Computed values

DFT-PBE gives Mg substituting for Cu in LaCuOS (Cmme) (under +0.5% of biaxial strain in the (110) plane, 25% Mg) a lattice parameter a of 5.774 angstrom, a length of lattice vector b of 5.678 angstrom, a lattice constant c of 8.598 angstrom, a mean dopant-site bond length (CN = 4) of 2.456 angstrom and a ΔV_atom/V_atom of 2.587 %.

HSEsol predicts that the (110) β-cristobalite silica surface (I-42d) (8.8 Å film) has an EA of 4.06 eV. In experiments on SiO2 (amorphous), the electron affinity is 0.9 eV (300 K, approximate).

SevenNet-l3i5 (machine-learned potential) gives the neutral lithium vacancy (V(Li)) in CoLiAs (P4/nmm) (24-atom cell, from the pure elements) a formation energy E_f of 1.13 eV.

MACE-MPA-0 (machine-learned potential) predicts that a neutral Ge vacancy (site 1 of 2) in GeSi2N4 (Pm) (28-atom cell, from the pure elements) has a formation energy E_f of 9.22 eV.